Compound & Space group & Case & Functional & Remark & Result \\
\hline
Sn4Ge3Si3 & Cm & - & AM05 & - & DOS within ~0.4 eV of E_F 0.171 states/eV per atom \\
Ca2BeN2 & I4/mmm & (100) face, 5.3 Å film & PBEsol & - & surface formation energy 1.6 J/m² \\
SrCa2Au & Pnma & - & PET-MAD-S 1.6 (machine-learned potential) & - & bulk modulus B 23 GPa \\
MgCdS2 & P3m1 & - & HSE06 & - & calculated largest spacing between adjacent energy levels near the Fermi level 2.913 eV; calculated energy gap between occupied and unoccupied states 2.913 eV \\
RuPt & P4/mmm & (110) surface, 11.4 Å film & vdW-DF-cx & - & electron work function 5.5 eV \\
HfTi2C2N & P3m1 & - & r2SCAN & - & lattice parameter a 3.123 angstrom; lattice parameter c 7.613 angstrom \\
Mn5Co & P-62m & - & PET-OMat-S (machine-learned potential) & - & volume per atom 11 Å^3/atom \\
SrBi2O4 & C2/m & Y_Sr, 1 in 4 & LDA & doubtful: it includes the strain energy of another functional's geometry & substitutional energy -1.2 eV \\